Q: What does PBEsol give for Ag2Hg2Sc2TeS5 in P1 (remark: doubtful)?
A: The reciprocal of the direction-averaged inverse hole effective mass is 0.498 m0.

Q: What does PBEsol give for Sr2CuO2F2 in I4/mmm?
A: The volume is 13.9 Å^3/atom.

Task: estimate the r2SCAN+rVV10 result for the Nb-Fe-Au compound NbFe4Au in F-43m.
Answer: ΔEf -0.03 eV per atom

Task: estimate the HSE03+SOC result for NaCaMgInBr6 in R3 (remark: without LO-TO splitting).
Answer: ω_max(Γ) 214 cm-1